Calculated properties

When the (110) surface plane of ScAuZnAl intermetallic in F-43m, No. 216 (9.1 Å thick film) is calculated with PBEsol, the WF is 4.23 eV.
We ran PBEsol on the (100) surface of LaRhSn2 in Cmcm (6.8 Å film) and found that its WF is 3.66 eV.
When the (100) surface plane of CaPdBi intermetallic in Pnma, No. 62 (11.1 Å thick film) is calculated with r²SCAN (remark: doubtful: the cells may differ in a second way, such as a distortion that only some of them made, so their differences needn't come from the stated change), the WF is 3.90 eV.
When Hf3SiC(110) surface in Cmcm, No. 63 (13.0 Å thick film) is calculated with HSE06, the WF is 3.59 eV.
We ran r2SCAN+SOC on the (110) surface plane of Rh3PtAl4 intermetallic in P4/mmm, No. 123 (8.3 Å thick film) and found that its WF is 4.86 eV.
We ran r²SCAN on the (100) surface plane of Ni5In intermetallic in Cmmm, No. 65 (7.3 Å thick film) (remark: doubtful) and found that its WF is 4.59 eV.
When ordered In0.75Ga0.25N(11-20) surface in R-3m, No. 166 (8.0 Å thick film) is calculated with r²SCAN, the WF is 4.53 eV.
When a slab model of the (110) surface of MgYAuCu intermetallic (ca. 7 Å thick, outermost gold exchanged for lithium) is calculated with optB88-vdW, the WF is 3.27 eV.